Simulation summary

Task: estimate the PBEsol+DMFT result for HfNi3 (Pm-3m).
Answer: largest lasting moment of a d shell in the paramagnet 0.021 μB, largest instantaneous moment of a d shell 1.015 μB and mass enhancement of the quasiparticles 1.129

Q: What does PBEsol+DMFT give for Sr2Fe2OS2Cl2 (I4/mmm) (+1% uniaxial strain along [001])?
A: The largest lasting moment of a d shell in the paramagnet is 3.831 μB and the largest instantaneous moment of a d shell is 3.855 μB.

Task: estimate the PBEsol+DMFT result for ZrVN (P3m1).
Answer: largest lasting moment of a d shell in the paramagnet 0.262 μB, largest instantaneous moment of a d shell 1.843 μB and mass enhancement of the quasiparticles 1.294

Task: estimate the PBEsol+DMFT result for V3Zn6Al2Ga (C2/m) (-2.25% biaxial strain in the (001) plane, other dimensions held).
Answer: largest lasting moment of a d shell in the paramagnet 0.285 μB, largest instantaneous moment of a d shell 1.927 μB and mass enhancement of the quasiparticles 1.297

Task: estimate the PBEsol+DMFT result for WMo2O8 (P-3m1) (+1.5% biaxial strain in the (0001) plane).
Answer: largest lasting moment of a d shell in the paramagnet 0.090 μB, largest instantaneous moment of a d shell 1.592 μB and mass enhancement of the quasiparticles 1.070

Task: estimate the PBEsol+DMFT result for TaCr2S6 (C2/m).
Answer: largest lasting moment of a d shell in the paramagnet 2.758 μB and largest instantaneous moment of a d shell 3.078 μB

Q: What does PBEsol+DMFT give for FeB2 (Pmmn)?
A: The largest lasting moment of a d shell in the paramagnet is 0.121 μB, the largest instantaneous moment of a d shell is 1.672 μB and the mass enhancement of the quasiparticles is 1.242.

Q: What does PBEsol+DMFT give for TaIrRhZn (Imm2)?
A: The largest lasting moment of a d shell in the paramagnet is 0.032 μB, the largest instantaneous moment of a d shell is 1.188 μB and the mass enhancement of the quasiparticles is 1.029.

Task: estimate the PBEsol+DMFT result for Ti2C (P4_2/mnm).
Answer: largest lasting moment of a d shell in the paramagnet 0.078 μB, largest instantaneous moment of a d shell 1.575 μB and mass enhancement of the quasiparticles 1.147

Q: What does PBEsol+DMFT give for NiO2 (P6_3mc) (-1.5% biaxial strain in the (0001) plane)?
A: The largest lasting moment of a d shell in the paramagnet is 0.000 μB and the largest instantaneous moment of a d shell is 1.185 μB.

Q: What does PBEsol+DMFT give for YMnSi (P4/nmm)?
A: The largest lasting moment of a d shell in the paramagnet is 2.288 μB and the largest instantaneous moment of a d shell is 2.837 μB.

Task: estimate the PBEsol+DMFT result for Fe7Al2 (P-3m1) (at 9 GPa).
Answer: largest lasting moment of a d shell in the paramagnet 2.228 μB and largest instantaneous moment of a d shell 2.549 μB

Q: What does PBEsol+DMFT give for ZrMoSe3Te (P3m1)?
A: The largest lasting moment of a d shell in the paramagnet is 0.034 μB, the largest instantaneous moment of a d shell is 1.803 μB and the mass enhancement of the quasiparticles is 1.024.

Q: What does PBEsol+DMFT give for WC-type MoC?
A: The largest lasting moment of a d shell in the paramagnet is 0.054 μB, the largest instantaneous moment of a d shell is 1.704 μB and the mass enhancement of the quasiparticles is 1.063.

Task: estimate the PBEsol+DMFT result for MnFePtNi3 (P4mm).
Answer: largest lasting moment of a d shell in the paramagnet 3.361 μB and largest instantaneous moment of a d shell 3.555 μB

Task: estimate the PBEsol+DMFT result for La2PdSi (Amm2) (on the lattice of La2CuSi).
Answer: largest lasting moment of a d shell in the paramagnet 0.021 μB, largest instantaneous moment of a d shell 0.766 μB and mass enhancement of the quasiparticles 1.003

Q: What does PBEsol+DMFT give for CaMnF6 (R-3) (-4.5% uniaxial strain along [0001], other dimensions held)?
A: The largest lasting moment of a d shell in the paramagnet is 2.945 μB and the largest instantaneous moment of a d shell is 3.092 μB.

Q: What does PBEsol+DMFT give for TaCo (Pm-3m) (remark: not the ground state)?
A: The largest lasting moment of a d shell in the paramagnet is 0.806 μB, the largest instantaneous moment of a d shell is 1.585 μB and the mass enhancement of the quasiparticles is 2.154.

Task: estimate the PBEsol+DMFT result for ZnNiP (F-43m).
Answer: largest lasting moment of a d shell in the paramagnet 0.101 μB, largest instantaneous moment of a d shell 0.959 μB and mass enhancement of the quasiparticles 1.389

Q: What does PBEsol+DMFT give for LaYMn2Co2As4 (C222) (on the lattice of LaYMn2Co2P4)?
A: The largest lasting moment of a d shell in the paramagnet is 0.386 μB, the largest instantaneous moment of a d shell is 1.922 μB and the mass enhancement of the quasiparticles is 1.328.

Task: estimate the PBEsol+DMFT result for V3C2N (Immm) (+0.5% biaxial strain in the (001) plane).
Answer: largest lasting moment of a d shell in the paramagnet 0.182 μB, largest instantaneous moment of a d shell 1.746 μB and mass enhancement of the quasiparticles 1.287

Task: estimate the PBEsol+DMFT result for Ba3NiO4 (R-3c).
Answer: largest lasting moment of a d shell in the paramagnet 1.883 μB and largest instantaneous moment of a d shell 1.927 μB

Task: estimate the PBEsol+DMFT result for PdSe2 (Pnnm).
Answer: largest lasting moment of a d shell in the paramagnet 0.090 μB, largest instantaneous moment of a d shell 0.890 μB and mass enhancement of the quasiparticles 1.104

Task: estimate the PBEsol+DMFT result for TiSeTe (P63mc).
Answer: largest lasting moment of a d shell in the paramagnet 0.089 μB, largest instantaneous moment of a d shell 1.513 μB and mass enhancement of the quasiparticles 1.151

Q: What does PBEsol+DMFT give for CoCu5 (P4/mmm) (+0.75% uniaxial strain along [001])?
A: The largest lasting moment of a d shell in the paramagnet is 1.177 μB, the largest instantaneous moment of a d shell is 1.674 μB and the mass enhancement of the quasiparticles is 3.110.

Task: estimate the PBEsol+DMFT result for Nb6IrAl (Pm-3).
Answer: largest lasting moment of a d shell in the paramagnet 0.107 μB, largest instantaneous moment of a d shell 1.732 μB and mass enhancement of the quasiparticles 1.102

Q: What does PBEsol+DMFT give for CoIn2 (I4/mcm)?
A: The largest lasting moment of a d shell in the paramagnet is 0.231 μB, the largest instantaneous moment of a d shell is 1.401 μB and the mass enhancement of the quasiparticles is 1.401.

Q: What does PBEsol+DMFT give for B20 MnGe (at 10 GPa)?
A: The largest lasting moment of a d shell in the paramagnet is 1.205 μB, the largest instantaneous moment of a d shell is 2.252 μB and the mass enhancement of the quasiparticles is 2.629.

Task: estimate the PBEsol+DMFT result for W3Co (Pm-3n).
Answer: largest lasting moment of a d shell in the paramagnet 0.448 μB, largest instantaneous moment of a d shell 1.545 μB and mass enhancement of the quasiparticles 1.306

Q: What does PBEsol+DMFT give for PtRh2Ga (Cmmm)?
A: The largest lasting moment of a d shell in the paramagnet is 0.080 μB, the largest instantaneous moment of a d shell is 1.233 μB and the mass enhancement of the quasiparticles is 1.116.

Task: estimate the PBEsol+DMFT result for TiBiS2 (P-6m2) (on the lattice of TiBiSe2).
Answer: largest lasting moment of a d shell in the paramagnet 0.458 μB, largest instantaneous moment of a d shell 1.557 μB and mass enhancement of the quasiparticles 1.446

Q: What does PBEsol+DMFT give for Sn3NbS2Se3 (P3m1)?
A: The largest lasting moment of a d shell in the paramagnet is 0.298 μB, the largest instantaneous moment of a d shell is 1.815 μB and the mass enhancement of the quasiparticles is 1.177.